{"formula": "L12 CrPt₃", "sg": "#221", "xc": "vdW-DF-cx", "elastic Debye temperature [K]": 336.3}
{"formula": "VNi₇Ge₂", "sg": "#139", "case": "4 GPa", "xc": "PBEsol", "density of states within about 0.2 eV of the Fermi level [states/eV per atom]": 0.434}